Simulation summary

With PBEsol on rescaled r²SCAN geometries, we obtain for a free-standing 1.3 nm thick (110) film of Al3Sc (Pm-3m) (9 atomic layers, both faces Al-terminated, with 4.2 F atoms/nm² adsorbed in an ordered layer on the top face) (remark: not checked against measurements) a [E(slab + n F) − E(slab) − (n/2) E(F$_{2}$)]/n without ZPE of -4.52 eV.

Calculations on BCl$_{3}$ adsorbate on a GaAs(100)-(2×2) slab ending in As dimers that each hold one H atom (non-dissociative adsorption, θ = 0.78 nm⁻²) with r²SCAN+rVV10 yield an E$_{def}$,surf of 0.24 eV, an adsorbate strain energy (distortion/interaction analysis) of 1.11 eV, an interaction energy of the deformed adsorbate and surface of -2.08 eV, a nonlocal correlation contribution to the adsorption energy (dispersion) of -0.32 eV, an adsorption-induced change in zero-point energy of 0.00 eV and a maximum harmonic frequency of the adsorbate of 753 cm-1.